| crystal | case | functional | remark | result |
|---|---|---|---|---|
| bilayer of α-In2Se3-type Ga2S3 (fourfold side up) on α-In2Se3-type Ga2S3 (fourfold side down) sliding from AbBcA BaCcB to AbBcA CbAaC stacking | sites lettered from the bottom, anions in capitals | r2SCAN+rVV10 | not checked against measurements | energy of a shear domain wall (Frenkel-Kontorova model) 0.684 eV/nm; energy of a tensile domain wall (Frenkel-Kontorova model) 1.298 eV/nm; width of a tensile domain wall (Frenkel-Kontorova model) 7.33 nm |
| the reaction CCH2OH* → CCHOH* + H* on Ir(111) | - | rev-vdW-DF2 | - | C-H distance in the transition state (breaking bond) 1.33 Å; magnitude of the transition state's imaginary frequency (rigid slab) 181 cm-1; net Bader charge on the adsorbate in the transition state -0.19 e; zero-point correction to the forward barrier -0.12 eV |
| interstitial Cl in amorphous In-Zn oxide (In:Zn = 1:1) | mean over sites, Fermi level at the conduction band minimum, against ½Cl2 | DD-PBE0 | a learned potential made the glass; not checked against measurements | formation energy (charge -1) -0.65 eV |
| α-quartz SiO$_2$(0001) surface with 9.7 geminal OH groups per nm² | etch step (*O)SiF3 + H2(g) → *OH + SiHF3(g) (H2 breaking the last Si-O back bond; once the site has reacted with 1 HF), 1.44 nm² cell | r2SCAN+rVV10 | - | length of the new O-H bond in the product 0.98 Å |